Computed values

At the r2SCAN+rVV10 level, Tl2MnCr2Te6 (C2/m, no. 12) shows a field gradient Vzz (Cr) of 0.73 ×10²¹ V/m², a field gradient's asymmetry (Cr) of 0.02, a quadrupole coupling size (Cr) of 2.65 MHz and a highest NQR line (Cr) of 1.33 MHz. According to r²SCAN, Ca2Ni2Al (Immm) has a theoretical band gap of 0.00 eV. According to r²SCAN, Rh2PdPt3 (P4/mmm, no. 123) has a mean interband ε2 from 800 to 2500 nm of 85. According to r²SCAN, Zr2TiZnC (P4/mmm, no. 123) has a reflectance (450 nm) of 51 %, a reflectance (550 nm) of 49 %, a reflectance (633 nm) of 49 % and a reflectance (650 nm) of 50 %. At the r2SCAN+U level, Pb2CoTeO6 (P-1) shows a field gradient Vzz (Te) of -1.07 ×10²¹ V/m² and a field gradient's asymmetry (Te) of 0.54. At the r2SCAN+rVV10 level, TlCrP2Se7 (C2, no. 5) shows an electron mass (at 13° from the normal to the bc plane) of 0.48 m_e, an electron mass (along b) of 1.3 m_e and an electron mass (at 13° from c) of 2.0 m_e. According to r²SCAN, Cr2Ni9Ga (P4/mmm, no. 123) has a mean Bader basin volume (Cr) of 9.7 Å³, a mean Bader basin volume (Ni) of 11.3 Å³ and a mean Bader basin volume (Ga) of 10.9 Å³. At the r²SCAN level, La3Pd2Zn9 (Immm) shows an interband ε2 (3 eV) of 9.3 and an interband ε2 (5 eV) of 7.5. According to r²SCAN, La3Fe (P-1, no. 2) has an absorption of a small sphere in water (400 to 700 nm) of 15 μm²/μm³ and an absorption of a small sphere in water (700 to 1350 nm) of 5.0 μm²/μm³. According to r2SCAN+U, BaCu(CO3)F2 (P63/m, no. 176) has a mean Bader charge (Ba) of 1.74 e, a mean Bader charge (Cu) of 1.33 e, a mean Bader charge (C) of 2.38 e, a mean Bader charge (O) of -1.29 e and a mean Bader charge (F) of -0.78 e. At the r2SCAN+rVV10 level, AgTeSe2 (Pmn21, no. 31) shows a states at the Fermi level of 0.26 per eV per atom. According to r2SCAN+U, Sr3NbV2O9 (P2, no. 3) has an elastic constant (C46) of 3.8 GPa. At the r²SCAN level, Mg4TaNb3N8 (R-3m) shows a field gradient Vzz (Ta) of -8.37 ×10²¹ V/m², a field gradient's asymmetry (Ta) of 0.00, a quadrupole coupling size (Ta) of 642 MHz, a highest NQR line (Ta) of 138 MHz, a field gradient Vzz (Nb) of -3.44 ×10²¹ V/m² and a field gradient's asymmetry (Nb) of 0.00. At the r²SCAN level, Ca4Cu2Ga3 (C2/m, no. 12) shows a plasma frequency of 3.43 eV, a rms Fermi velocity of 4.61 ×10⁵ m/s, a resistivity times mean free path of 21.5 ×10⁻¹⁶ Ω m², a lowest plasma frequency of 2.88 eV, a highest plasma frequency of 4.14 eV and a resistivity times mean free path along best axis of 16.7 ×10⁻¹⁶ Ω m². According to r²SCAN, Sr3FeN3 (P63/m) has a plasma frequency of 0.45 eV, a rms Fermi velocity of 2.55 ×10⁵ m/s, a resistivity times mean free path of 800 ×10⁻¹⁶ Ω m², a lowest plasma frequency of 0.22 eV, a highest plasma frequency of 0.52 eV and a resistivity times mean free path along best axis of 627 ×10⁻¹⁶ Ω m². At the r²SCAN level, TiPd9In2 (P4/mmm, no. 123) shows a plasma frequency of 3.50 eV, a rms Fermi velocity of 3.59 ×10⁵ m/s, a resistivity times mean free path of 16.9 ×10⁻¹⁶ Ω m², a lowest plasma frequency of 2.48 eV, a highest plasma frequency of 3.91 eV and a resistivity times mean free path along best axis of 14.4 ×10⁻¹⁶ Ω m².